We ran HSE06 + SOC on Sb2Se2S (space group R-3m, #166) and found that its intrinsic thermopower at 300 K with a scattering rate proportional to the density of states is -121 μV K⁻¹, its intrinsic thermopower at 600 K with a scattering rate proportional to the density of states is -82 μV K⁻¹ and its intrinsic thermopower at 900 K with a scattering rate proportional to the density of states is -74 μV K⁻¹.

We ran r2SCAN + SOC on ScSiTe3 (space group P-31m, #162) (remark: The undoped crystal's own electrons and holes change the coefficient by 10 μV/K or more up to 10¹⁸ per cm³ at 600 K and up to 10¹⁹ at 900 K, and the second set's often at heavier doping and lower temperature too. Those values hang on the gap, and on giving electrons and holes the same relaxation time. r2SCAN usually makes a gap too narrow. HSE06 gives these bands a gap of 0.97 eV) and found that its intrinsic thermopower at 300 K with a scattering rate proportional to the density of states is 780 μV K⁻¹, its intrinsic thermopower at 600 K with a scattering rate proportional to the density of states is 387 μV K⁻¹ and its intrinsic thermopower at 900 K with a scattering rate proportional to the density of states is 241 μV K⁻¹.

We ran HSE06 + SOC on TaCoSi (space group Pnma) and found that its intrinsic thermopower at 300 K with a scattering rate proportional to the density of states is -2 μV K⁻¹, its intrinsic thermopower at 600 K with a scattering rate proportional to the density of states is -15 μV K⁻¹ and its intrinsic thermopower at 900 K with a scattering rate proportional to the density of states is -24 μV K⁻¹.

We ran HSE06 + SOC on BeCdSn2As4 (space group I-42m) and found that its intrinsic thermopower at 300 K with a scattering rate proportional to the density of states is -654 μV K⁻¹, its intrinsic thermopower at 600 K with a scattering rate proportional to the density of states is -488 μV K⁻¹ and its intrinsic thermopower at 900 K with a scattering rate proportional to the density of states is -363 μV K⁻¹.

We ran HSE06 + SOC on cubic mercury telluride (space group F-43m, #216) and found that its intrinsic thermopower at 300 K with a scattering rate proportional to the density of states is -75 μV K⁻¹, its intrinsic thermopower at 600 K with a scattering rate proportional to the density of states is -66 μV K⁻¹ and its intrinsic thermopower at 900 K with a scattering rate proportional to the density of states is -60 μV K⁻¹.

When CuPt-ordered InGaAs2 is calculated with r2SCAN + SOC (remark: The undoped crystal's own electrons and holes change the coefficient by 10 μV/K or more up to 10¹⁸ per cm³ at 300 K, up to 10¹⁹ at 600 K and up to 10¹⁹ at 900 K, and the second set's often at heavier doping and lower temperature too. Those values, of which some even have their sign reversed, hang on the gap, and on giving electrons and holes the same relaxation time. r2SCAN usually makes a gap too narrow. HSE06 gives these bands a gap of 0.38 eV), the intrinsic thermopower at 300 K with a scattering rate proportional to the density of states is -152 μV K⁻¹, the intrinsic thermopower at 600 K with a scattering rate proportional to the density of states is -81 μV K⁻¹ and the intrinsic thermopower at 900 K with a scattering rate proportional to the density of states is -61 μV K⁻¹.

When CuNbN2 (space group R-3m, #166) is calculated with HSE06 + SOC, the intrinsic thermopower at 600 K with a scattering rate proportional to the density of states is 690 μV K⁻¹ and the intrinsic thermopower at 900 K with a scattering rate proportional to the density of states is 383 μV K⁻¹.

When In2GaAlTe4 (space group C2, #5) is calculated with r2SCAN + SOC (remark: The undoped crystal's own electrons and holes change the coefficient by 10 μV/K or more up to 10¹⁹ per cm³ at 600 K and up to 10²⁰ at 900 K, and the second set's often at heavier doping and lower temperature too. Those values, of which some even have their sign reversed, hang on the gap, and on giving electrons and holes the same relaxation time. r2SCAN usually makes a gap too narrow. HSE06 gives these bands a gap of 0.70 eV), the intrinsic thermopower at 300 K with a scattering rate proportional to the density of states is -417 μV K⁻¹, the intrinsic thermopower at 600 K with a scattering rate proportional to the density of states is -182 μV K⁻¹ and the intrinsic thermopower at 900 K with a scattering rate proportional to the density of states is -135 μV K⁻¹.